Compound	Symmetry	Case	Theory	Theoretical minimum vertical band gap [eV]
Zn2MgS3	R3m	(11-20) surface plane, thickness t = 3.8 Å	r²SCAN+rVV10	3.745